Computed values

[phonons at Γ and the response to a field (r2SCAN+rVV10)] Ag2GeS3 (Cmc2_1, no. 36): static dielectric constant ε_s (AMSET input) = 10.2, effective polar-mode energy E_po = 27 meV